DFT results

When La6Rh5 intermetallic in P-31c is calculated with r²SCAN, the magnetic moment per atom is 0.00 μB per atom.